Computed values

Calculations on Sn2SeTe3 (space group P3m1) with r2SCAN+rVV10 yield a near-Fermi-level density of states (DOS, window half-width ≈ 0.2 eV) of 0.493 states/eV per atom.
With r2SCAN, we obtain for monoclinic ordered Mg0.25Zn0.75O (space group Cc, No. 9) an average volume per atom of 11.9 Å³ per atom.
Calculations on monoclinic FePtNi2 (space group P2/m, No. 10) with EAM (force field) yield a bulk modulus B of 190 GPa.
Calculations on Li3LaPAs (space group P3m1) with GW (G₀W₀@PBE) yield a computed E_g (direct) of 1.365 eV.
With PBE, we obtain for rhombohedral TlFeO3 (space group R-3c, No. 167) a near-Fermi-level density of states (DOS, window half-width ≈ 0.4 eV) of 0.537 states/eV per atom, a spin polarisation in the vicinity of the Fermi level of -47.45 % and a maximum local spin moment of 2.791 μB.
With PBEsol, we obtain for defect chalcopyrite CdAl2S4 (space group I-4) (-1.2% biaxial strain in the (110) plane) (remark: doubtful) a harmonic mean of the directional hole effective masses of 0.634 m0.
Calculations on monoclinic Ge2Bi2Te5 (space group Cm, No. 8) (+2% biaxial strain in the (010) plane) with LDA yield a computed E_g (direct) of 0.329 eV.
With MACE-MPA-0 (machine-learned potential), we obtain for SmNd (space group P63/mmc) a bulk modulus B of 33 GPa.
With LDA, we obtain for Ga2TeSe (space group P-6m2) (at 4 GPa) a lowest zone-center optical phonon frequency (negative if imaginary) of 26.26 cm^-1.
Calculations on tetragonal lanthanum oxytelluride (space group I4/mmm, No. 139) (+2% biaxial strain in the (001) plane) with LDA yield a computed E_g (direct) of 2.094 eV.
With LDA, we obtain for thiospinel CoNi2S4 (space group Fd-3m) (+1% biaxial strain in the (100) plane) an average volume per atom of 13.9 Å³ per atom.
With PBE, we obtain for monoclinic ordered Si0.5Ge2.5N4 (space group Pm, No. 6) a shortest Ge–neighbor distance in the first coordination shell of 1.845 angstrom and a d_max from Ge to its first coordination shell of 1.896 angstrom.
Calculations on alpha-trisilicon tetranitride (+2.4% biaxial strain in the (0001) plane) with SevenNet-0+D3(BJ) (machine-learned potential) yield an energy relative to the unstrained structure of 17.59 meV/atom and a mean in-plane normal stress in the tension-positive convention of 10.89 GPa.
With LDA, we obtain for hexagonal gallium monoarsenide (space group P63/mmc, No. 194) a Fermi-level density of states of 0.391 states/eV per atom, an average band velocity magnitude at E_F of 8.555 10⁵ m/s and a total energy per atom referenced to the zinc-blende (B3) structure of 315.8 meV/atom.
Calculations on trigonal ReSSe (space group P-3m1, No. 164) (+3% biaxial strain in the (0001) plane, other dimensions held) with PBE+D3(BJ) yield a near-Fermi-level density of states (DOS, window half-width ≈ 0.2 eV) of 0.739 states/eV per atom, an energy relative to the unstrained structure of 11.54 meV/atom and a mean in-plane normal stress in the tension-positive convention of 3.460 GPa.
Calculations on tetragonal InGe2TaO6 (space group P4/mmm, No. 123) with PBE yield a computed energy gap of 0.69 eV.
With SevenNet-l3i5 (machine-learned potential), we obtain for orthorhombic TaNb5As2P4 (space group Imm2, No. 44) (+1% biaxial strain in the (001) plane) an energy relative to the unstrained structure of 3.497 meV/atom and a mean in-plane normal stress in the tension-positive convention of 3.326 GPa.
With PBE, we obtain for orthorhombic AgSbAsI (space group Pmc21, No. 26) a near-Fermi-level density of states (DOS, window half-width ≈ 0.4 eV) of 0.346 states/eV per atom.
Calculations on rhombohedral ordered Mg0.75Zn0.25S0.25Se0.75 (space group R3m, No. 160) with revTPSS yield a computed E_g (direct) of 2.401 eV.
With TPSS, we obtain for PtNiSi2 (space group Pmn21) a near-Fermi-level density of states (DOS, window half-width ≈ 0.2 eV) of 0.270 states/eV per atom.
Calculations on monoclinic W3AlMo2N6 (space group Cm, No. 8) (+0.75% shear strain between [001] and [010]) with PBE yield a mean NN distance of 2.098 angstrom, a shortest W–neighbor distance in the first coordination shell of 2.105 angstrom and a d_max from W to its first coordination shell of 2.274 angstrom.
Calculations on a sheet of PbO with HSE06 yield a CBM depth below vacuum of 1.73 eV.
Calculations on orthorhombic AlBAsSb (space group Pmm2, No. 25) with r2SCAN+rVV10 yield a near-Fermi-level density of states (DOS, window half-width ≈ 0.2 eV) of 0.036 states/eV per atom.
With PBEsol, we obtain for rhombohedral YInN2 (space group R-3m, No. 166) a c13 of 94.23 GPa, a c33 of 300.6 GPa, a c44 of 69.63 GPa, a Poisson's ratio ν_H in the Hill approximation of 0.286, a longitudinal wave speed c_L in a polycrystal of 6.318 km s⁻¹ and a transverse elastic wave velocity in the polycrystal of 3.460 km s⁻¹.